Relaxed structures from a DFT study of interstitial Cu at the threading screw (c-type) dislocation in GaN (P63mc)

They can include metastable forms and reference structures, such as a clean host or a free molecule. Learned potentials proposed many of the starting structures, and made any amorphous part.

The defect in the dipole's cell (CuGa336N336, charge +1), relaxed in r2SCAN:
673
Lattice="17.5781 -19.2567 2.5678 20.6375 19.2567 -2.5087 0 0 10.3674" pbc="T T T"
N 16.967 10.534 -1.353
N 15.381 13.301 -1.417
N 23.316 10.561 -1.302
N 24.899 13.328 -1.29
N 20.142 10.549 -1.25
N 18.552 13.308 -1.203
N 21.727 13.321 -1.166
N 20.126 16.079 -0.955
N 23.299 16.091 -0.992
Ga 13.749 8.695 -0.932
Ga 26.518 8.733 -0.873
Ga 15.345 11.449 -0.82
Ga 15.341 5.948 -0.668
Ga 24.915 5.99 -0.665
Ga 16.939 8.7 -0.695
Ga 23.327 8.728 -0.663
Ga 24.925 11.478 -0.728
Ga 20.134 8.714 -0.602
Ga 18.538 11.453 -0.63
Ga 21.732 11.467 -0.6
Ga 16.939 14.198 -0.592
Ga 18.537 5.963 -0.515
Ga 21.727 5.978 -0.511
Ga 20.133 14.206 -0.469
Ga 23.325 14.22 -0.511
N 4.25 3.241 -0.25
Ga 16.947 3.213 -0.333
Ga 20.135 3.225 -0.281
Ga 23.314 3.243 -0.343
Ga 18.532 16.948 -0.252
Ga 21.715 16.961 -0.227
Ga 12.195 0.463 0.016
Ga 15.379 0.468 -0.012
Ga 18.557 0.471 -0.001
Ga 21.721 0.482 0.008
Ga 24.857 0.509 -0.021
N 7.496 3.23 0.055
N 32.805 3.248 0.082
N 9.263 0.39 0.232
Ga 2.638 2.288 0.234
Ga 23.365 -2.27 0.37
Ga 5.831 2.286 0.352
Ga 34.457 2.259 0.422
Ga 13.821 -2.281 0.481
N 9.053 5.949 0.494
N 31.227 5.976 0.53
Ga 26.539 -2.254 0.594
Cu 30.455 0.29 0.711
N 29.52 3.27 0.747
N 10.619 8.702 0.681
Ga 24.966 -5.03 0.767
N 8.947 -3.144 0.778
N 10.739 3.213 0.8
N 29.654 8.739 0.762
N 7.431 -5.924 0.925
Ga 12.242 -5.018 0.913
Ga 10.633 -2.24 0.938
Ga 9.051 2.385 0.867
Ga 7.396 5.03 0.868
Ga 32.902 5.088 0.904
Ga 31.258 2.587 0.976
N 12.221 5.944 0.961
N 28.033 5.997 0.959
N 13.791 8.696 1.024
N 31.368 -3.155 1.104
Ga 8.986 7.776 1.139
N 26.476 8.745 1.082
N 15.388 11.443 1.133
Ga 10.65 -7.764 1.155
Ga 28.136 -5.027 1.161
N 24.896 11.501 1.227
N 5.816 -3.164 1.316
N 15.369 5.92 1.289
N 24.888 5.967 1.29
N 16.962 8.687 1.259
N 23.308 8.725 1.29
N 18.554 11.459 1.322
Ga 29.738 -7.797 1.424
Ga 9.063 -4.98 1.368
N 13.797 3.137 1.431
N 26.452 3.2 1.355
Ga 10.583 5.023 1.382
Ga 29.671 5.107 1.384
N 18.547 5.934 1.439
N 21.722 5.95 1.442
N 20.136 8.705 1.35
N 21.725 11.48 1.353
N 16.981 14.216 1.36
N 23.31 14.254 1.443
Ga 7.477 -7.766 1.509
N 34.529 -3.175 1.497
Ga 29.688 -2.275 1.505
Ga 12.163 7.784 1.523
N 20.141 14.234 1.484
Ga 31.327 -5.041 1.646
N 16.966 3.166 1.624
N 23.311 3.19 1.614
Ga 28.101 7.835 1.572
Ga 13.755 10.533 1.627
N 7.165 -0.371 1.661
N 28.049 0.38 1.697
N 20.142 3.181 1.674
Ga 26.518 10.579 1.727
N 18.557 16.992 1.701
N 21.719 17.002 1.727
Ga 5.878 -5.029 1.788
N 4.172 -0.391 1.805
N 32.966 -0.363 1.843
Ga 26.504 5.078 1.842
Ga 15.344 7.78 1.827
Ga 15.367 13.255 1.815
Ga 7.4 -2.252 1.889
N 1.042 -0.412 1.853
N 36.112 -0.414 1.914
N 15.407 0.395 1.943
N 24.924 0.421 1.941
Ga 28.051 2.325 1.895
Ga 13.749 5.026 1.859
Ga 24.921 7.822 1.859
Ga 16.949 10.525 1.877
Ga 23.332 10.563 1.928
Ga 24.93 13.323 1.939
N 29.326 -0.251 2.043
N 12.247 0.29 1.972
N 18.576 0.419 1.955
N 21.75 0.428 1.964
Ga 12.227 2.219 2.048
Ga 18.54 7.79 1.989
Ga 21.733 7.807 2
Ga 20.14 10.543 1.98
Ga 18.549 13.277 2.026
Ga 32.917 -2.295 2.126
Ga 16.944 5.041 2.09
Ga 23.323 5.066 2.088
Ga 21.737 13.3 2.064
Ga 4.255 -2.28 2.187
N 2.625 2.351 2.19
Ga 20.136 5.053 2.159
Ga 23.329 16.056 2.235
N 15.389 -16.032 2.336
N 18.611 -16.022 2.259
N 17.011 -2.336 2.274
N 20.2 -2.327 2.254
N 23.398 -2.326 2.329
Ga 8.807 0.345 2.306
Ga 15.375 2.288 2.311
Ga 24.903 2.319 2.286
N 5.808 2.38 2.301
Ga 20.138 16.036 2.273
N 13.833 -2.36 2.432
Ga 18.553 2.3 2.391
Ga 21.732 2.31 2.392
N 34.452 2.358 2.386
N 17.005 -13.288 2.519
N 20.214 -13.285 2.514
N 18.61 -5.071 2.481
N 21.806 -5.067 2.524
N 18.61 -10.548 2.611
N 17.013 -7.809 2.634
N 20.211 -7.809 2.614
N 15.417 -5.079 2.586
N 26.621 -2.345 2.571
Ga 2.617 0.462 2.591
Ga 5.724 0.474 2.583
N 13.809 -13.269 2.686
N 23.426 -13.291 2.688
N 15.411 -10.543 2.699
N 21.815 -10.549 2.681
N 23.41 -7.807 2.745
N 25.001 -5.06 2.721
Ga 13.841 -0.458 2.749
Ga 16.995 -0.453 2.695
Ga 20.163 -0.447 2.696
Ga 23.33 -0.437 2.72
Ga 26.476 -0.445 2.749
Ga 34.57 0.446 2.698
Ga 37.692 0.453 2.673
Ga 17.023 -16.976 2.813
N 13.813 -7.812 2.806
Ga 31.65 0.701 2.809
N 8.967 2.271 2.824
N 7.424 5.059 2.821
N 25.016 -10.554 2.907
N 12.203 -10.531 2.936
N 12.231 -5.088 2.865
N 10.678 -2.42 2.898
N 31.277 2.572 2.88
N 32.877 5.141 2.858
N 26.6 -7.803 3.02
Ga 18.607 -3.202 2.973
Ga 21.788 -3.196 3.004
Ga 4.209 3.213 2.977
Ga 18.614 -14.22 3.069
Ga 21.797 -14.221 3.147
N 10.61 -7.767 3.112
N 28.197 -5.058 3.118
Ga 15.439 -3.208 3.066
Ga 10.716 -0.534 3.105
N 9.032 7.765 3.097
Ga 15.43 -14.223 3.153
Ga 20.204 -11.466 3.242
Ga 17.026 -5.957 3.205
Ga 20.203 -5.954 3.177
Ga 24.978 -3.183 3.169
Ga 17.022 -11.467 3.25
Ga 18.614 -8.711 3.259
Ga 21.794 -8.711 3.318
Ga 23.381 -5.951 3.299
N 9.01 -4.988 3.329
Ga 7.381 3.179 3.268
Ga 32.974 3.304 3.348
N 10.628 4.97 3.344
N 29.63 5.08 3.334
Ga 23.385 -11.471 3.397
Ga 13.841 -11.443 3.414
Ga 15.435 -8.708 3.352
N 29.784 -7.799 3.38
Ga 13.853 -5.968 3.39
Ga 12.3 -3.237 3.366
N 29.917 -2.437 3.443
Ga 24.972 -8.717 3.526
N 7.432 -7.75 3.466
N 12.205 7.75 3.481
N 28.065 7.815 3.528
Ga 12.241 -8.692 3.587
Ga 26.551 -5.958 3.584
N 31.411 -5.077 3.596
N 13.792 10.524 3.583
Ga 10.652 -11.441 3.717
Ga 10.655 -5.926 3.734
N 5.845 -4.978 3.745
Ga 28.177 -3.228 3.675
Ga 8.981 5.923 3.719
N 26.487 10.573 3.682
N 7.43 -2.169 3.848
N 27.979 2.285 3.829
N 13.796 4.984 3.816
N 26.463 5.054 3.797
Ga 31.297 5.979 3.756
N 15.377 7.761 3.782
N 24.896 7.808 3.813
N 16.968 10.531 3.83
N 15.382 13.294 3.767
Ga 9.063 -8.681 3.918
Ga 28.149 -8.718 3.852
N 18.553 7.777 3.942
Ga 10.572 8.693 3.909
N 20.143 10.547 3.933
N 23.315 10.563 3.882
N 24.897 13.331 3.894
Ga 29.748 -5.971 4.004
Ga 9.081 -3.161 3.982
N 12.241 2.176 3.992
Ga 10.565 3.137 3.994
Ga 29.625 3.266 3.96
N 16.966 5.011 4.044
N 23.304 5.04 4.041
N 21.726 7.793 3.953
Ga 29.701 8.737 3.989
N 18.557 13.302 3.978
N 21.727 13.321 4.018
N 33.003 -2.278 4.067
N 4.258 -2.232 4.143
Ga 29.749 -0.634 4.051
N 20.138 5.027 4.112
Ga 7.479 -5.923 4.153
N 24.873 2.285 4.237
Ga 12.153 5.929 4.189
Ga 28.095 6.001 4.199
N 20.125 16.078 4.228
N 23.297 16.093 4.191
Ga 31.391 -3.297 4.348
N 15.38 2.247 4.265
N 18.555 2.265 4.345
N 21.723 2.275 4.346
Ga 13.749 8.693 4.252
Ga 26.514 8.742 4.313
Ga 15.346 11.444 4.364
Ga 5.9 -3.173 4.542
N 2.652 0.502 4.543
N 5.852 0.537 4.515
Ga 15.342 5.947 4.516
Ga 24.912 5.995 4.521
Ga 16.94 8.698 4.489
Ga 23.325 8.73 4.521
Ga 24.923 11.482 4.457
N 16.971 -0.491 4.649
N 20.149 -0.483 4.65
N 34.524 0.486 4.646
N 37.688 0.493 4.626
Ga 26.494 3.264 4.588
Ga 20.134 8.713 4.581
Ga 18.54 11.449 4.553
Ga 21.732 11.468 4.583
Ga 16.945 14.187 4.588
Ga 34.541 -3.249 4.719
N 13.773 -0.508 4.705
N 23.301 -0.481 4.672
N 26.387 -0.483 4.699
N 31.352 0.389 4.651
Ga 13.74 3.199 4.654
Ga 18.537 5.962 4.669
Ga 21.726 5.978 4.673
Ga 20.133 14.205 4.715
Ga 23.324 14.222 4.673
N 17.015 -16.915 4.771
Ga 23.314 3.245 4.842
N 18.594 -3.226 4.928
Ga 7.509 -0.402 4.901
Ga 27.998 0.506 4.901
N 4.252 3.24 4.933
Ga 16.948 3.213 4.851
Ga 20.135 3.225 4.903
Ga 18.529 16.943 4.933
N 18.609 -14.173 5.023
N 15.389 -3.23 5.022
N 21.795 -3.226 4.96
Ga 4.266 -0.45 5.04
Ga 21.713 16.961 4.956
N 15.414 -14.172 5.109
N 21.804 -14.167 5.1
N 20.207 -5.965 5.131
N 25.001 -3.228 5.128
Ga 1.072 -0.465 5.084
Ga 32.948 -0.547 5.066
Ga 36.114 -0.485 5.15
N 10.463 -0.405 5.085
N 17.009 -11.438 5.204
N 20.209 -11.438 5.195
N 18.609 -8.702 5.212
N 17.004 -5.963 5.158
Ga 12.195 0.463 5.2
Ga 15.379 0.468 5.171
Ga 18.558 0.471 5.184
Ga 21.723 0.483 5.192
Ga 24.86 0.514 5.169
N 7.497 3.229 5.238
N 15.408 -8.693 5.306
N 21.812 -8.707 5.271
N 13.795 -5.958 5.345
N 23.411 -5.97 5.255
N 12.164 -3.203 5.329
N 32.865 3.248 5.284
N 23.41 -11.452 5.351
N 13.816 -11.415 5.367
N 9.263 0.389 5.416
Ga 2.642 2.287 5.419
Ga 18.616 -16.047 5.487
N 12.2 -8.691 5.543
N 25.011 -8.724 5.481
N 26.608 -5.97 5.541
Ga 17.002 -2.282 5.504
Ga 20.185 -2.279 5.482
Ga 5.832 2.286 5.536
Ga 15.445 -16.049 5.557
N 28.229 -3.198 5.625
Ga 23.367 -2.269 5.553
Ga 34.498 2.255 5.616
Ga 17.027 -13.294 5.749
Ga 20.202 -13.294 5.744
N 10.611 -11.443 5.673
N 10.59 -5.929 5.694
Ga 18.608 -5.032 5.712
Ga 13.822 -2.28 5.664
N 9.053 5.946 5.677
N 31.244 5.97 5.714
Ga 18.614 -10.54 5.842
N 28.197 -8.731 5.809
Ga 20.204 -7.787 5.844
Ga 15.425 -5.033 5.816
Ga 21.79 -5.033 5.753
Ga 26.543 -2.261 5.771
Ga 13.869 -13.256 5.923
Ga 23.38 -13.304 5.914
Ga 15.439 -10.526 5.932
Ga 21.795 -10.545 5.911
N 9.02 -8.689 5.874
Ga 17.023 -7.782 5.866
Ga 31.29 2.338 5.912
N 29.596 3.224 5.898
N 10.619 8.696 5.865
N 29.66 8.734 5.946
Ga 13.836 -7.78 6.037
Ga 23.386 -7.793 5.974
N 29.792 -5.96 5.961
Ga 24.968 -5.031 5.95
N 8.946 -3.142 5.962
N 10.739 3.212 5.984
Ga 24.978 -10.561 6.135
N 7.43 -5.92 6.109
Ga 12.243 -5.016 6.097
Ga 10.633 -2.239 6.122
Ga 9.052 2.384 6.051
Ga 7.395 5.029 6.051
Ga 32.9 5.057 6.105
N 12.221 5.941 6.145
Ga 12.245 -10.525 6.164
Ga 26.561 -7.799 6.246
N 28.07 5.969 6.154
N 13.792 8.691 6.208
Ga 10.651 -7.759 6.339
Ga 28.137 -5.035 6.339
N 31.388 -3.177 6.279
Ga 8.985 7.773 6.323
N 26.486 8.733 6.268
N 15.391 11.431 6.317
N 16.964 8.682 6.443
N 24.901 11.497 6.411
N 5.816 -3.162 6.5
N 26.503 3.17 6.546
N 15.37 5.917 6.473
N 24.904 5.954 6.475
N 20.14 8.7 6.534
N 23.315 8.719 6.475
N 18.56 11.448 6.506
N 21.729 11.476 6.537
N 16.994 14.187 6.54
Ga 29.739 -7.8 6.608
Ga 9.063 -4.978 6.552
Ga 29.704 -2.281 6.629
N 13.798 3.135 6.615
Ga 10.583 5.021 6.566
Ga 29.715 5.044 6.557
N 18.55 5.931 6.624
N 21.729 5.945 6.627
N 23.313 14.252 6.627
Ga 7.476 -7.761 6.693
N 34.54 -3.192 6.672
Ga 12.163 7.781 6.707
N 20.145 14.23 6.668
Ga 31.328 -5.048 6.835
N 7.164 -0.37 6.845
N 16.968 3.165 6.808
N 23.329 3.183 6.799
Ga 28.114 7.815 6.755
Ga 13.756 10.527 6.811
N 28.215 0.359 6.867
N 20.149 3.179 6.858
Ga 26.523 10.572 6.91
N 18.56 16.983 6.888
N 21.721 17.001 6.91
Ga 5.877 -5.027 6.971
N 1.032 -0.411 7.038
N 4.168 -0.39 6.989
N 32.925 -0.417 7.008
Ga 13.75 5.025 7.043
Ga 26.526 5.057 7.02
Ga 15.346 7.778 7.011
Ga 24.929 7.813 7.042
Ga 15.372 13.243 6.997
Ga 7.399 -2.25 7.073
N 36.084 -0.42 7.105
N 15.409 0.395 7.127
N 18.581 0.419 7.139
N 21.762 0.425 7.148
N 24.953 0.413 7.128
Ga 28.133 2.294 7.053
Ga 16.952 10.519 7.061
Ga 23.336 10.559 7.112
Ga 24.932 13.32 7.122
N 29.505 -0.324 7.156
N 12.248 0.289 7.155
Ga 12.228 2.218 7.232
Ga 18.543 7.787 7.173
Ga 21.738 7.802 7.184
Ga 20.145 10.537 7.165
Ga 18.558 13.263 7.21
Ga 21.741 13.297 7.247
Ga 32.925 -2.336 7.299
Ga 16.946 5.04 7.274
Ga 20.14 5.05 7.343
Ga 23.333 5.06 7.272
N 18.618 -16.021 7.442
Ga 4.254 -2.279 7.371
N 20.2 -2.327 7.438
N 2.622 2.351 7.375
Ga 23.331 16.055 7.419
N 15.411 -16.025 7.514
N 17.012 -2.336 7.458
N 23.399 -2.327 7.512
Ga 8.806 0.345 7.491
Ga 15.376 2.287 7.495
Ga 24.93 2.313 7.468
N 5.807 2.381 7.484
Ga 20.143 16.032 7.456
N 13.834 -2.361 7.616
Ga 18.557 2.3 7.575
Ga 21.742 2.308 7.576
N 34.451 2.332 7.574
N 17.008 -13.286 7.703
N 20.215 -13.285 7.698
N 18.61 -5.07 7.665
N 21.804 -5.067 7.708
N 26.624 -2.366 7.746
Ga 31.365 0.459 7.728
N 18.61 -10.548 7.795
N 17.012 -7.809 7.818
N 20.21 -7.808 7.797
N 15.417 -5.079 7.769
Ga 2.611 0.462 7.774
Ga 5.721 0.475 7.767
N 13.809 -13.274 7.878
N 23.426 -13.293 7.871
N 15.411 -10.543 7.885
N 21.815 -10.55 7.864
N 23.408 -7.809 7.929
N 24.997 -5.065 7.905
Ga 13.842 -0.458 7.933
Ga 16.998 -0.453 7.879
Ga 26.528 -0.456 7.899
Ga 20.169 -0.447 7.88
Ga 23.346 -0.439 7.904
Ga 34.505 0.427 7.867
Ga 37.673 0.45 7.853
N 31.246 2.354 7.903
Ga 17.033 -16.975 7.999
N 13.814 -7.812 7.99
N 12.231 -5.089 8.049
N 8.966 2.271 8.008
N 7.423 5.06 8.005
N 25.013 -10.562 8.09
N 12.205 -10.532 8.12
N 10.678 -2.421 8.082
N 32.853 5.063 8.056
N 26.591 -7.823 8.201
Ga 15.439 -3.208 8.25
Ga 18.608 -3.201 8.157
Ga 21.788 -3.195 8.188
Ga 4.207 3.212 8.16
Ga 15.434 -14.222 8.339
Ga 18.616 -14.22 8.254
Ga 21.797 -14.222 8.331
N 10.611 -7.768 8.296
N 28.174 -5.119 8.295
Ga 10.716 -0.534 8.288
N 9.031 7.765 8.281
Ga 17.023 -11.466 8.435
Ga 20.204 -11.466 8.426
Ga 18.613 -8.711 8.443
Ga 17.025 -5.957 8.389
Ga 20.201 -5.954 8.361
Ga 24.974 -3.185 8.353
Ga 15.434 -8.71 8.537
Ga 21.792 -8.712 8.502
Ga 23.377 -5.953 8.482
N 9.011 -4.989 8.513
Ga 12.301 -3.237 8.549
Ga 7.38 3.18 8.451
Ga 32.873 3.177 8.467
N 10.627 4.97 8.528
N 29.645 5.01 8.519
Ga 23.383 -11.474 8.581
Ga 13.84 -11.45 8.6
N 29.784 -7.812 8.564
Ga 13.853 -5.968 8.574
N 29.863 -2.608 8.559
Ga 24.965 -8.727 8.71
N 7.435 -7.753 8.65
N 12.204 7.751 8.665
N 28.072 7.795 8.71
Ga 12.241 -8.694 8.771
Ga 26.532 -5.986 8.77
N 31.414 -5.103 8.786
Ga 28.131 -3.305 8.849
N 13.791 10.527 8.767
Ga 10.656 -11.452 8.9
Ga 10.656 -5.927 8.918
N 5.847 -4.979 8.929
Ga 8.98 5.923 8.902
Ga 31.293 5.949 8.935
N 26.49 10.565 8.865
Ga 28.147 -8.725 9.035
N 7.43 -2.17 9.031
N 27.978 2.248 9.019
N 13.795 4.985 9
N 26.465 5.039 8.975
N 15.377 7.762 8.966
N 24.898 7.802 8.996
Ga 9.065 -8.686 9.102
Ga 29.604 -0.834 9.083
Ga 29.656 3.184 9.139
N 18.553 7.778 9.126
N 21.727 7.793 9.137
Ga 10.572 8.694 9.093
Ga 29.745 -5.986 9.187
Ga 9.081 -3.161 9.166
N 33.029 -2.359 9.24
N 12.241 2.176 9.176
Ga 10.564 3.137 9.177
N 16.965 5.011 9.227
N 23.305 5.038 9.225
Ga 29.702 8.727 9.172
Ga 7.48 -5.926 9.336
N 4.259 -2.232 9.327
N 20.138 5.027 9.295
N 15.38 2.246 9.448
N 24.872 2.279 9.418
Ga 12.153 5.929 9.372
Ga 28.103 5.975 9.371
Ga 31.378 -3.315 9.531
N 18.554 2.264 9.529
N 21.722 2.274 9.529
N 31.37 -0.004 9.55
Ga 5.9 -3.174 9.725
N 2.652 0.503 9.726
N 5.852 0.537 9.699
N 16.97 -0.491 9.833
N 20.147 -0.484 9.833
N 34.519 0.479 9.823
N 37.688 0.493 9.806
Ga 13.74 3.199 9.837
Ga 26.492 3.257 9.767
Ga 34.559 -3.287 9.906
N 13.773 -0.509 9.889
N 23.297 -0.484 9.855
N 26.373 -0.498 9.854
N 17.009 -16.918 9.956
N 18.593 -3.228 10.112
N 21.794 -3.227 10.144
Ga 7.509 -0.402 10.084
Ga 27.964 0.505 10.061
N 18.606 -14.176 10.207
N 15.388 -3.232 10.206
Ga 33 -0.609 10.203
Ga 4.266 -0.449 10.223
N 15.408 -14.185 10.293
N 21.802 -14.167 10.284
N 17.002 -5.966 10.343
N 20.206 -5.967 10.315
N 25 -3.228 10.313
Ga 1.073 -0.464 10.266
Ga 36.117 -0.486 10.324
N 10.463 -0.405 10.268
N 17.006 -11.443 10.388
N 20.207 -11.44 10.379
N 18.607 -8.704 10.396
N 23.41 -5.97 10.438
N 23.409 -11.452 10.535
N 15.404 -8.703 10.49
N 21.811 -8.708 10.455
N 13.794 -5.962 10.53
N 12.164 -3.205 10.513
N 13.805 -11.443 10.553
Ga 15.428 -16.063 10.744
Ga 18.61 -16.05 10.671
N 12.198 -8.701 10.728
N 25.01 -8.724 10.667
N 26.607 -5.97 10.729
Ga 17.001 -2.283 10.687
Ga 20.184 -2.28 10.666
N 28.222 -3.191 10.815
Ga 17.02 -13.3 10.932
Ga 20.199 -13.296 10.927
N 10.609 -11.466 10.857
N 10.59 -5.933 10.877
Ga 18.606 -5.034 10.895
Ga 21.789 -5.034 10.937
Ga 18.61 -10.543 11.026
N 28.196 -8.73 10.993
Ga 17.019 -7.788 11.049
Ga 20.202 -7.789 11.028
Ga 15.424 -5.035 11
Ga 13.845 -13.296 11.098
Ga 23.379 -13.304 11.098
Ga 15.43 -10.54 11.114
Ga 21.793 -10.545 11.094
N 9.021 -8.698 11.058
N 29.788 -5.956 11.145
Ga 13.833 -7.785 11.22
Ga 23.385 -7.793 11.158
Ga 24.977 -10.56 11.319
Ga 12.241 -10.538 11.346
Ga 26.561 -7.797 11.432
